Calculated properties

With r2SCAN+D3(BJ)-ATM+SOC, we obtain for a neutral yttrium vacancy defect (v$_\text{Y}$) (12-fold site) in Bi1 Y5 Zn2 (space group #140) (32-site supercell, all Δμ = 0 relative to the elemental phases) (remark: doubtful: it includes the strain energy of another functional's geometry) an E$_{f}$ of 2.25 eV.